Simulation summary

* Pt₇Ag₅ intermetallic [C2/m, monoclinic], neutral Ag monovacancy (site 3 of 3), supercell of 36 atoms, under silver-rich conditions: PET-MAD-S 1.6 (machine-learned potential) defect formation energy 0.85 eV
* silver lead oxide (Ag₅Pb₂O₆) [P3̄1m, trigonal], neutral native O interstitial, 39-atom host supercell, chemical potentials taken from the elemental phases: MACE-MPA-0 (machine-learned potential) defect formation energy 0.65 eV
* Sr₂Cu₄GaSn₃ intermetallic [P4̄m2, tetragonal], neutral Xe interstitial, 30-atom host supercell, chemical potentials taken from the elemental phases: r2SCAN+SOC (remark: doubtful: it includes the strain energy of another functional's geometry) defect formation energy 5.15 eV
* magnesium hafnium carbide (MgHf₂C) [P6₃/mmc, hexagonal], neutral Mg monovacancy, 32-atom host supercell, chemical potentials taken from the elemental phases: optB88-vdW (remark: doubtful: it includes the strain energy of another functional's geometry) defect formation energy 1.86 eV
* thorium thallium fluoride (ThTl₂F₆) [P6̄2m, hexagonal], neutral F monovacancy (1-fold site), 27-atom host supercell, chemical potentials taken from the elemental phases: HSE06 (remark: doubtful: it includes the strain energy of another functional's geometry) defect formation energy 5.40 eV
* Ta2W3Mo2 [C2/m], neutral Mo-on-Ta antisite, 28-atom cell, from the pure elements: PET-OMat-S (machine-learned potential) defect formation energy 0.19 eV
* SnSi4C [Cm], neutral Sn vacancy (next to 4 Si), 36-atom cell, from the pure elements: LDA (remark: doubtful: it includes the strain energy of another functional's geometry) defect formation energy 1.46 eV
* hafnium zirconium tantalum nitride (HfZr₂TaN₄) [P3m1, trigonal], neutral Hf monovacancy, 32-atom host supercell, chemical potentials taken from the elemental phases: r2SCAN+SOC (remark: doubtful: it includes the strain energy of another functional's geometry) defect formation energy 2.45 eV
* In2GaN3 [C2221], neutral Ga interstitial, 24-atom cell, from the pure elements: WC (remark: doubtful: it includes the strain energy of another functional's geometry) defect formation energy 5.79 eV
* Ag₄Zn₃ intermetallic [I4/mmm, tetragonal], neutral Ag monovacancy (site 1 of 2), supercell of 35 atoms, under zinc-rich conditions: HSE06 (remark: doubtful: it includes the strain energy of another functional's geometry) defect formation energy 0.36 eV
* strontium hafnium tin oxide (Sr₂HfSnO₆) [P2₁/c, monoclinic], neutral Sn on the Sr site, 40-atom host supercell, chemical potentials taken from the elemental phases: r2SCAN+rVV10 (remark: doubtful: it includes the strain energy of another functional's geometry) defect formation energy 5.07 eV
* Mg₂WRh₃ intermetallic [P4/mmm, tetragonal], neutral O interstitial, 24-atom host supercell, chemical potentials taken from the elemental phases: HSE06 (remark: doubtful: it includes the strain energy of another functional's geometry) defect formation energy -1.98 eV
* PtAu₂Zn intermetallic [I4̄m2, tetragonal], neutral Au monovacancy (site 1 of 2), 32-atom host supercell, chemical potentials taken from the elemental phases: r2SCAN defect formation energy 0.84 eV
* yttrium rhodium gallium germanide (Y₂Rh₃GaGe₄) [P4̄m2, tetragonal], neutral Ga on the Rh site (4-fold site), 30-atom host supercell, chemical potentials taken from the elemental phases: PBEsol defect formation energy 0.82 eV
* Y₃Al₂ intermetallic [P4/mbm, tetragonal], neutral Al monovacancy, supercell of 30 atoms, under yttrium-rich conditions: PBEsol defect formation energy 0.87 eV
* LaPtSbO6 [P312], neutral Pt vacancy, 54-atom cell, from the pure elements: PBEsol defect formation energy 6.01 eV